PBE0-D3(BJ)//ωB97X-D3(BJ) run on gas-phase protolysis Rh(C2H4)2(acac) + PH3 → Rh(C2H4)2(PH2) + Hacac, Hacac: acetylacetone (enol), acac: acetylacetonate (remark: the same calculation in ωB97M-V missed its lab check on transition metals' reaction enthalpies) finished: ΔH_rxn at 298 K = 62.3 kJ/mol
r²SCAN+rVV10 run on isolated slab with 3 metal-atom layers built from bulk ferroelectric Pca21 Hf0.5Zr0.5O2 in the (001) orientation, 1 O²⁻ per 53 Å² in excess on the positive surface with an equal deficit on the negative surface, 1×2 cell, Hf and Zr occupying alternate planes, polar along c (remark: not checked against measurements; it may have no barrier to the lower form; only metastable; the k-mesh can miss a band edge) finished: ionisation energy E_I on the P+ side = 7.88 eV, IP on the negative side of the polarization = 7.12 eV, E_vac − E_CBM at the positive polar face = 4.54 eV, E_ea (negatively polarised face) = 3.78 eV, calculated VBM–CBM gap (counting any surface states) = 3.34 eV
rev-vdW-DF2 run on clean Cu(100), ordered monolayer of the phosphonic acid C11H26NO3P (R-PO(OH)2 → RPO3H* + ½ H2, R = 11-aminoundecyl), surface density 3.94 molecules per nm², 1 in each cell (remark: this kind of calculation missed its lab check) finished: film thickness from the topmost atom of the uncoated substrate to the topmost atom of the monolayer, ignoring hydrogen = 13.2 Å
r²SCAN ΔSCF on HSE06 geometries run on amorphous Al2O3 on an amorphous InGaZnO4 substrate, O atom (bonded to 3 Ga at 1.87 to 1.95 Å; 3.5 Å from the defect's centre; 3.9 Å into the amorphous InGaZnO4 from the interface) at N on O's site with added H (charge 0; 0.7 Å into the amorphous InGaZnO4 from the interface) in a stack (remark: atoms' shifts narrowly missed their lab check; one small model of the interface; includes a wider rearrangement of the stack) finished: O 1s BE shift (reference: mean peak position inside the amorphous InGaZnO4, defect absent) = 0.50 eV
DD-r²SCAN run on hexagonal lanthanum sesquioxide, Fe(La) center, net magnetization 5 μB (q = 0), 4 μB (q = -1) finished: (0/−) charge transition level above the VBM = 3.71 eV, (0/−) charge transition level below the CBM = 2.32 eV
DFT (r2SCAN) run on diplatinum silicide in I4/mmm, under (011)[11-1] shear, all other stress components relaxed (remark: past the peak, where the crystal may have given way) finished: length of the most stretched Pt–Pt bond at 5.7% shear strain = 2.855 Å
r²SCAN on PBEsol geometries run on cobalt disilicide in Fm-3m, random substitution of cobalt by nickel, defect-to-lattice-site ratio 25.1:100, corresponding to 75% of the cobalt positions finished: estimated relative weight of Co states in the Fermi-level PDOS = 18 %, estimated relative weight of Si states in the Fermi-level PDOS = 33 %, estimated relative weight of Ni states in the Fermi-level PDOS = 50 %
r²SCAN+rVV10 run on hydrogen-terminated diamond (001) (2×1) surface, neutral Al atom on C's site, in-plane supercell area 1.01 nm² finished: mean Al–host bond length d_avg at a site in the second atomic layer = 1.94 Å, mean Al–host bond length in the third atomic layer (between the dimer rows) = 2.06 Å, mean bond length of Al to its host neighbors in the fourth layer, inter-row site = 2.05 Å, mean distance from aluminum in the sixth atomic layer to its bonded host neighbours = 2.10 Å, mean Al–host bond length in the top atomic layer, without that site's H = 2.15 Å
r²SCAN+rVV10 run on RuCp2 adsorbed on GaAs(100)-(2×2), ending in As-S pairs, coverage 0.78 per nm², intact finished: E_def,surf = 0.00 eV, adsorbate strain energy (distortion/interaction analysis) = 0.02 eV, adsorbate-surface interaction energy relative to the deformed fragments = -0.67 eV, ΔE_c,nl on adsorption (nonlocal dispersion term) = -0.50 eV
DFT (r2SCAN) run on underdense amorphous InGaZnO4 of density 5.24 g/cm³, O atom (bonded to 2 In and 1 Zn; 2.94 Å from the defect) at an O vacancy holding two H (charge 0; as two H on metals; the missing O was bonded to 1 In, 1 Ga and 1 Zn; nearest metals Ga at 1.7 Å, Zn at 2.0 Å, In at 2.6 Å, Zn at 3.0 Å and In at 3.6 Å) (remark: not checked against measurements; a learned potential made the glass; includes a lasting rearrangement of the glass; with the core hole its sign may differ) finished: initial-state oxygen 1s core-electron binding energy minus its mean value in the film without defects = 0.52 eV, ΔE_B(O 1s, initial state) with respect to the same site in the defect-free cell = 0.51 eV
DFT (r2SCAN) run on amorphous In-Zn oxide (In:Zn = 2:1), In atom (bonded to 6 O at 2.16 to 2.33 Å), defect-free, quenched sample 3 (remark: such values missed their lab check, which had only other elements; a learned potential made the glass; the sign means little, as η is near 1) finished: indium-115 quadrupolar coupling C_Q = -136 MHz, η (EFG) = 0.99
DFT (r2SCAN) run on hafnium(IV) carbide in Fm-3m, tensile loading in the [111] direction, uniaxial stress state (remark: past the first instability in r2SCAN) finished: E_strain at tensile strain ε = 17.5% = 480.0 meV atom⁻¹, E_strain at tensile strain ε = 20% = 608.9 meV atom⁻¹, E_strain at tensile strain ε = 22.5% = 746.6 meV atom⁻¹, E_strain at tensile strain ε = 25% = 891.0 meV atom⁻¹, E_strain at tensile strain ε = 27.5% = 1040.7 meV atom⁻¹, E_strain at tensile strain ε = 30% = 1194.0 meV atom⁻¹